PBE+D3(BJ) predicts that monoclinic magnesium cadmium mercury telluride (Mg2CdHg3Te6) (space group C2) (remark: doubtful: it includes the strain energy of another functional's geometry) has a ΔE_mix vs. I-4m2 MgHg2Te3 and I-4m2 MgCd2Te3 of 0.942 meV/atom.